Calculated properties

r²SCAN predicts that Zr$_6$VSb$_2$ (P-62m) has a principal component of the electric field gradient at the vanadium site of 2.27 ×10²¹ V/m², an asymmetry parameter of the electric field gradient at V of 0.20, an unsigned quadrupole coupling constant (QCC) of V of 2.85 MHz, a V NQR frequency ν$_{NQR}$ (highest line) of 0.609 MHz, a principal component of the electric field gradient at the antimony site of 1.74 ×10²¹ V/m² and an asymmetry parameter of the electric field gradient at Sb of 0.29.
r2SCAN+rVV10 gives Rb$_2$Mg$_2$InCl$_7$ (I4/mmm) a principal component of the electric field gradient at the rubidium site of -1.10 ×10²¹ V/m², an asymmetry parameter of the electric field gradient at Rb of 0.00, an unsigned quadrupole coupling constant (QCC) of Rb of 3.55 MHz, a Rb NQR frequency ν$_{NQR}$ (highest line) of 1.78 MHz, a principal component of the electric field gradient at the magnesium site of -0.27 ×10²¹ V/m² and an asymmetry parameter of the electric field gradient at Mg of 0.00.
r²SCAN gives MnFe$_3$Ni$_6$ (P2$_1$/m) a principal component of the electric field gradient at the manganese site of 0.22 ×10²¹ V/m², an asymmetry parameter of the electric field gradient at Mn of 0.21, an unsigned quadrupole coupling constant (QCC) of Mn of 1.72 MHz and a Mn NQR frequency ν$_{NQR}$ (highest line) of 0.511 MHz.
r²SCAN gives CaZrIr$_2$ (P4/mmm) a principal component of the electric field gradient at the calcium site of -2.19 ×10²¹ V/m², an asymmetry parameter of the electric field gradient at Ca of 0.00, an unsigned quadrupole coupling constant (QCC) of Ca of 2.16 MHz, a Ca NQR frequency ν$_{NQR}$ (highest line) of 0.464 MHz, a principal component of the electric field gradient at the zirconium site of -0.92 ×10²¹ V/m² and an asymmetry parameter of the electric field gradient at Zr of 0.00.
r²SCAN gives YVRu$_2$ (P4/mmm) a principal component of the electric field gradient at the yttrium site of -5.39 ×10²¹ V/m², an asymmetry parameter of the electric field gradient at Y of 0.00, a principal component of the electric field gradient at the vanadium site of -0.43 ×10²¹ V/m², an asymmetry parameter of the electric field gradient at V of 0.00, an unsigned quadrupole coupling constant (QCC) of V of 0.547 MHz and a V NQR frequency ν$_{NQR}$ (highest line) of 0.117 MHz.
r²SCAN gives ordered Rb$_{1.5}$K$_{0.5}$CO$_3$ (P-3m1) a principal component of the electric field gradient at the potassium site of 0.54 ×10²¹ V/m², an asymmetry parameter of the electric field gradient at K of 0.00, an unsigned quadrupole coupling constant (QCC) of K of 0.783 MHz, a K NQR frequency ν$_{NQR}$ (highest line) of 0.392 MHz, a principal component of the electric field gradient at the carbon site of 3.09 ×10²¹ V/m² and an asymmetry parameter of the electric field gradient at C of 0.00.
r2SCAN+rVV10 predicts that FrLiMgS2 (I-4m2) has a principal component of the electric field gradient at the francium site of -6.39 ×10²¹ V/m², an asymmetry parameter of the electric field gradient at Fr of 0.00, a principal component of the electric field gradient at the lithium site of 0.011 ×10²¹ V/m², an asymmetry parameter of the electric field gradient at Li of 0.00, an unsigned quadrupole coupling constant (QCC) of Li of 0.010 MHz and a Li NQR frequency ν$_{NQR}$ (highest line) of 0.005 MHz.
r²SCAN gives Ti$_4$V$_2$Si$_3$C$_3$ (C2/c) a principal component of the electric field gradient at the vanadium site of 0.53 ×10²¹ V/m², an asymmetry parameter of the electric field gradient at V of 0.18, an unsigned quadrupole coupling constant (QCC) of V of 0.672 MHz and a V NQR frequency ν$_{NQR}$ (highest line) of 0.143 MHz.